Simulation summary

MACE-MPA-0 (machine-learned potential) predicts that SrCaTi4O8 (Amm2, no. 38) has a volume of 11.3 Å³/atom.

r2SCAN+rVV10 predicts that NiCo3Al4 (P4/mmm) has a volume of 11.3 Å³/atom.